Computed values

α-cristobalite SiO2(101) with 4.9 single silanols per nm², band of the antisymmetric C-H stretch of CH2 bonded to C and Mo (one mode per cell) at the reacting site after the step O-MoCl4* + BEt3 → O-MoEtCl3* + BEt2Cl (earlier: MoCl5 binds at O-H and loses Cl as HCl), 1.6 nm² cell / r2SCAN+rVV10 (remark: not checked against measurements; the product may have lower forms) / IR intensity per cell with the field normal to the surface 0.0 km/mol
hydroxylated monoclinic HfO2(-111) with terminal and bridging OH densities of 2.3 and 2.3 nm⁻² respectively, band of the O-H stretch of OH bonded to Hf and Zr (one mode per cell) at the reacting site after the step O-H* + ZrCl4 → O-ZrCl3* + HCl, cell area 1.3 nm² / r2SCAN+rVV10 (remark: not checked against measurements; the product may have lower forms) / IR intensity per cell with the field normal to the surface 1.3 km/mol
(110)-oriented silicon with hydrogen surface termination outside the reaction site, band of the bend of SiH bonded to three Si (4 modes per cell) at the reacting site after the step SnH4(g) → SnH3* + H* (at two bonded surface atoms (bare Si and bare Si)), cell area 1.3 nm² / r2SCAN+rVV10 (remark: not checked against measurements; the product may have lower forms) / IR intensity per cell with the field normal to the surface 18 km/mol